Simulation summary

wurtzite AlN with Y on 25% of the cation sites, with the dopants filling whole columns along c, stress-free, Al36Y12N48 cell, uniform polarization reversal through the layered hexagonal structure by DFT-PBEsol (remark: not checked against measurements) → barrier height for polarization switching 256.2 meV per formula unit, energy of the polarization-reversed state with respect to the starting state, for a fixed dopant arrangement 0.0 meV per formula unit
Pca2₁ Hf$_{0.5}$Zr$_{0.5}$O$_2$ with La on 12.5% and Nb on 12.5% of the cation sites, stress-free, one quasi-random Hf12Zr12La4Nb4O64 cell, uniform polarization reversal through the tetragonal structure by HSE06 on r2SCAN+rVV10 geometries (remark: not checked against measurements) → barrier height for polarization switching 4.7 meV per formula unit
lanthanum-doped wurtzite GaN (25% of cation sites), stress-free, one quasi-random Ga36La12N48 cell, lowest unconstrained path found for polarization reversal in 48 formula units by DFT-r2SCAN (remark: not checked against measurements) → barrier height for polarization switching 50.4 meV per formula unit
polar orthorhombic (Pca21) ZrO2 with Sc on 6.25% of the cation sites and compensating vacancies on 1.56% of the O sites, (001) film at -1% biaxial strain, one quasi-random Zr30Sc2O63 cell, uniform polarization reversal with the polar and spacer layers swapping roles by DFT (LDA) (remark: not checked against measurements) → barrier height for polarization switching 32.6 meV per formula unit, energy of the polarization-reversed state with respect to the starting state, for a fixed dopant arrangement 16.2 meV per formula unit, spontaneous polarization P$_s$ (half the switched charge along c) 53.8 μC cm⁻²
P6_3mc GaN, (0001) film at +1% biaxial strain, uniform polarization reversal through the layered hexagonal structure by DFT (LDA) (remark: not checked against measurements) → barrier height for polarization switching 534.3 meV per formula unit
wurtzite GaN with La on 16.7% of the cation sites, (0001) film at 0% biaxial strain, one quasi-random Ga40La8N48 cell, lowest unconstrained path found for polarization reversal in 48 formula units by DFT-r2SCAN (remark: not checked against measurements) → barrier height for polarization switching 61.6 meV per formula unit
Mg/Hf co-substituted wurtzite Al$_{0.67}$Sc$_{0.33}$N with cation-site fractions of 2.08% Mg and 2.08% Hf, stress-free, one quasi-random Al30Sc16HfMgN48 cell, uniform polarization reversal through the layered hexagonal structure by DFT-r2SCAN (remark: not checked against measurements) → barrier height for polarization switching 78.0 meV per formula unit, energy of the polarization-reversed state with respect to the starting state, for a fixed dopant arrangement 4.7 meV per formula unit, spontaneous polarization P$_s$ (half the switched charge along c) 108.1 μC cm⁻²
gallium-doped wurtzite Al$_{0.75}$Sc$_{0.25}$N (8.33% of cation sites), (0001) film at 0% biaxial strain, one quasi-random Al32Sc12Ga4N48 cell, uniform polarization reversal through the layered hexagonal structure by DFT-r2SCAN (remark: not checked against measurements) → barrier height for polarization switching 315.9 meV per formula unit, energy of the polarization-reversed state with respect to the starting state, for a fixed dopant arrangement 5.3 meV per formula unit
Y,Ga-codoped polar orthorhombic (Pca2_1) Hf$_{0.5}$Zr$_{0.5}$O$_2$ with Y on 3.12% and Ga on 3.12% of the cation sites and compensating vacancies on 1.56% of the O sites, stress-free, one quasi-random Hf15Zr15YGaO63 cell, uniform polarization reversal with oxygen crossing the cation planes, through Pbcm by DFT-PBEsol (remark: not checked against measurements) → barrier height for polarization switching 137.5 meV per formula unit, energy of the polarization-reversed state with respect to the starting state, for a fixed dopant arrangement 4.4 meV per formula unit, spontaneous polarization P$_s$ (half the switched charge along c) 67.6 μC cm⁻²
Pca2₁ ZrO$_2$ with Y on 6.25% and Ta on 6.25% of the cation sites, stress-free, one quasi-random Zr28Y2Ta2O64 cell, uniform polarization reversal with oxygen crossing the cation planes, through Pbcm by DFT (LDA) (remark: not checked against measurements) → barrier height for polarization switching 128.8 meV per formula unit, energy of the polarization-reversed state with respect to the starting state, for a fixed dopant arrangement -0.3 meV per formula unit, spontaneous polarization P$_s$ (half the switched charge along c) 66.4 μC cm⁻²
polar orthorhombic (Pca21) Hf$_{0.5}$Zr$_{0.5}$O$_2$ with Pb on 3.12% of the cation sites and compensating vacancies on 1.56% of the O sites, stress-free, one quasi-random Zr16Hf15PbO63 cell, uniform polarization reversal with oxygen crossing the cation planes, through Pbcm by DFT-PBEsol (remark: not checked against measurements) → barrier height for polarization switching 144.6 meV per formula unit, energy of the polarization-reversed state with respect to the starting state, for a fixed dopant arrangement 0.8 meV per formula unit, spontaneous polarization P$_s$ (half the switched charge along c) 65.3 μC cm⁻²
polar orthorhombic (Pca21) ZrO$_2$ with Bi on 18.8% of the cation sites and compensating vacancies on 4.69% of the O sites, stress-free, one quasi-random Zr26Bi6O61 cell, lowest unconstrained path found for polarization reversal in 32 formula units by HSE06 on r2SCAN+rVV10 geometries (remark: not checked against measurements; a more distorted form of the stress-free polar phase is lower) → barrier height for polarization switching 74.0 meV per formula unit
Y,F-codoped polar orthorhombic HfO$_2$ (Pca2₁) with Y on 6.25% of cation sites and F on 3.12% of anion sites, stress-free, one quasi-random Hf30Y2O62F2 cell, uniform polarization reversal through the tetragonal structure by r2SCAN+rVV10 (remark: not checked against measurements; the tetragonal structure is distorted) → barrier height for polarization switching 79.9 meV per formula unit, energy of the polarization-reversed state with respect to the starting state, for a fixed dopant arrangement 11.7 meV per formula unit, spontaneous polarization P$_s$ (half the switched charge along c) 50.1 μC cm⁻²
polar orthorhombic (Pca21) Hf0.5Zr0.5O2 with Al on 12.5% of the cation sites and Ta on 12.5% of the cation sites, stress-free, one quasi-random Hf12Zr12Al4Ta4O64 cell, uniform polarization reversal with oxygen crossing the cation planes, through Pbcm by HSE06 on r2SCAN+rVV10 geometries (remark: not checked against measurements) → barrier height for polarization switching 188.5 meV per formula unit
wurtzite Zn0.67Mg0.33O with Ge on 2.08% of the cation sites and compensating vacancies on 2.08% of the cation sites, stress-free, one quasi-random Zn30Mg16GeO48 cell, uniform polarization reversal through the layered hexagonal structure by DFT-r2SCAN (remark: not checked against measurements) → barrier height for polarization switching 46.0 meV per formula unit, energy of the polarization-reversed state with respect to the starting state, for a fixed dopant arrangement 4.7 meV per formula unit, spontaneous polarization P$_s$ (half the switched charge along c) 80.4 μC cm⁻²
C-substituted Pca2₁ Hf$_{0.5}$Zr$_{0.5}$O$_2$, 6.25% of cation sites, stress-free, one quasi-random Hf15Zr15C2O64 cell, uniform polarization reversal with oxygen crossing the cation planes, through Pbcm by DFT (LDA) (remark: not checked against measurements) → barrier height for polarization switching 219.1 meV per formula unit, energy of the polarization-reversed state with respect to the starting state, for a fixed dopant arrangement -1.7 meV per formula unit, spontaneous polarization P$_s$ (half the switched charge along c) 71.8 μC cm⁻²
Pca2_1 HfO$_2$:Sn with 3.12% Sn on the cation sublattice and 1.56% uncompensated O vacancies on the O sublattice, stress-free, one quasi-random Hf31SnO63 cell, uniform polarization reversal with the polar and spacer layers swapping roles by r2SCAN+rVV10 (remark: not checked against measurements; another path to the same state is lower) → barrier height for polarization switching 90.7 meV per formula unit
scandium-doped wurtzite AlN (16.7% of cation sites), (0001) film at 0% biaxial strain, one quasi-random Al40Sc8N48 cell, lowest unconstrained path found for polarization reversal in 48 formula units by HSE06 on r2SCAN+rVV10 geometries (remark: not checked against measurements) → barrier height for polarization switching 74.6 meV per formula unit
boron-doped wurtzite AlN (8.33% of cation sites), (0001) film at 0% biaxial strain, one quasi-random Al44B4N48 cell, uniform polarization reversal through the layered hexagonal structure by r2SCAN+rVV10 (remark: not checked against measurements) → barrier height for polarization switching 399.9 meV per formula unit, energy of the polarization-reversed state with respect to the starting state, for a fixed dopant arrangement 0.0 meV per formula unit
scandium-doped wurtzite GaN (12.5% of cation sites), stress-free, one quasi-random Ga42Sc6N48 cell, uniform polarization reversal through the layered hexagonal structure by r2SCAN+rVV10 (remark: not checked against measurements) → barrier height for polarization switching 373.2 meV per formula unit, energy of the polarization-reversed state with respect to the starting state, for a fixed dopant arrangement 0.7 meV per formula unit
Pca2₁ ZrO$_2$ with La on 6.25% and Ta on 6.25% of the cation sites, stress-free, one quasi-random Zr28La2Ta2O64 cell, lowest unconstrained path found for polarization reversal in 32 formula units by HSE06 on r2SCAN+rVV10 geometries (remark: not checked against measurements; its saddle is one of uniform reversal) → barrier height for polarization switching 21.8 meV per formula unit
polar orthorhombic (Pca21) Hf0.5Zr0.5O2, (001) film at -3% biaxial strain, one quasi-random Hf16Zr16O64 cell, uniform polarization reversal with the polar and spacer layers swapping roles by DFT (LDA) (remark: not checked against measurements) → barrier height for polarization switching 57.2 meV per formula unit, spontaneous polarization P$_s$ (half the switched charge along c) 64.9 μC cm⁻²
Ca/Hf co-substituted wurtzite AlN with cation-site fractions of 8.33% Ca and 8.33% Hf, stress-free, one quasi-random Al40Ca4Hf4N48 cell, uniform polarization reversal through the layered hexagonal structure by r2SCAN+rVV10 (remark: not checked against measurements) → barrier height for polarization switching 191.1 meV per formula unit, energy of the polarization-reversed state with respect to the starting state, for a fixed dopant arrangement 15.9 meV per formula unit, spontaneous polarization P$_s$ (half the switched charge along c) 122.4 μC cm⁻²
Be-substituted wurtzite GaN, 6.25% on cation sites, with 2.08% of N sites vacant to compensate, stress-free, one quasi-random Ga45Be3N47 cell, uniform polarization reversal through the layered hexagonal structure by DFT-PBEsol (remark: not checked against measurements) → barrier height for polarization switching 425.7 meV per formula unit, energy of the polarization-reversed state with respect to the starting state, for a fixed dopant arrangement 17.6 meV per formula unit, spontaneous polarization P$_s$ (half the switched charge along c) 132.8 μC cm⁻²
B4 Al$_{0.67}$Sc$_{0.33}$N with 8.33% P occupancy of the anion site, stress-free, one quasi-random Al32Sc16P4N44 cell, uniform polarization reversal through the layered hexagonal structure by DFT-r2SCAN (remark: not checked against measurements) → barrier height for polarization switching 201.4 meV per formula unit, energy of the polarization-reversed state with respect to the starting state, for a fixed dopant arrangement 11.2 meV per formula unit, spontaneous polarization P$_s$ (half the switched charge along c) 105.2 μC cm⁻²
polar orthorhombic (Pca21) HfO$_2$ with Ca on 3.12% of the cation sites and compensating vacancies on 1.56% of the O sites, (111) film at -2% biaxial strain, one quasi-random Hf31CaO63 cell, uniform polarization reversal with oxygen crossing the cation planes, through Pbcm by DFT (LDA) (remark: not checked against measurements) → barrier height for polarization switching 146.0 meV per formula unit, energy of the polarization-reversed state with respect to the starting state, for a fixed dopant arrangement 0.3 meV per formula unit, spontaneous polarization P$_s$ (half the switched charge along c) 64.8 μC cm⁻²
polar orthorhombic (Pca21) ZrO$_2$ with Ba on 9.38% of the cation sites and compensating vacancies on 4.69% of the O sites, stress-free, one quasi-random Zr29Ba3O61 cell, uniform polarization reversal with oxygen crossing the cation planes, through Pbcm by DFT-PBEsol (remark: not checked against measurements; the polar phase is strongly distorted; includes an atom's hop to another site) → barrier height for polarization switching 97.9 meV per formula unit, energy of the polarization-reversed state with respect to the starting state, for a fixed dopant arrangement -14.6 meV per formula unit, spontaneous polarization P$_s$ (half the switched charge along c) 67.8 μC cm⁻²
polar orthorhombic (Pca21) HfO$_2$ with Al on 12.5% of the cation sites and compensating vacancies on 3.12% of the O sites, stress-free, one quasi-random Hf28Al4O62 cell, lowest unconstrained path found for polarization reversal in 32 formula units by r2SCAN+rVV10 (remark: not checked against measurements; a more distorted form of the stress-free polar phase is lower) → barrier height for polarization switching 72.5 meV per formula unit
polar orthorhombic (Pca21) HfO2 with Mg on 3.12% of the cation sites and compensating vacancies on 1.56% of the O sites, (001) film at -2% biaxial strain, one quasi-random Hf31MgO63 cell, lowest unconstrained path found for polarization reversal in 32 formula units by DFT (LDA) (remark: not checked against measurements; the path passes a structure below both polar states) → barrier height for polarization switching 31.4 meV per formula unit
Zn/V co-substituted wurtzite AlN with cation-site fractions of 33.3% Zn and 16.7% V, stress-free, one quasi-random Al24Zn16V8N48 cell, uniform polarization reversal through the layered hexagonal structure by DFT-r2SCAN (remark: not checked against measurements) → barrier height for polarization switching 190.0 meV per formula unit, energy of the polarization-reversed state with respect to the starting state, for a fixed dopant arrangement 2.0 meV per formula unit, spontaneous polarization P$_s$ (half the switched charge along c) 133.6 μC cm⁻²
polar orthorhombic (Pca21) ZrO$_2$ with In on 6.25% of the cation sites and compensating vacancies on 1.56% of the O sites, stress-free, one quasi-random Zr30In2O63 cell, uniform polarization reversal through the tetragonal structure by DFT-PBEsol (remark: not checked against measurements) → barrier height for polarization switching 29.9 meV per formula unit, energy of the polarization-reversed state with respect to the starting state, for a fixed dopant arrangement 1.1 meV per formula unit, spontaneous polarization P$_s$ (half the switched charge along c) 50.2 μC cm⁻²
Ce-substituted Pca2₁ ZrO$_2$, 6.25% of cation sites, (001) film at 0% biaxial strain, one quasi-random Zr30Ce2O64 cell, uniform polarization reversal with oxygen crossing the cation planes, through Pbcm by HSE06 on r2SCAN+rVV10 geometries (remark: not checked against measurements) → barrier height for polarization switching 166.5 meV per formula unit